First-principles data

| crystal | space group | case | theory | near-Fermi-level density of states (DOS, window half-width ≈ 0.4 eV) [states/eV per atom] |
|---|---|---|---|---|
| Ta$_2$MoS$_5$Se | Cm | - | r²SCAN+D3(BJ)-ATM | 0.552 |
| NaPdTl$_2$F$_6$ | I4/mmm | neutral palladium self-interstitial, supercell size: 30 atoms | r²SCAN+SOC | 0.264 |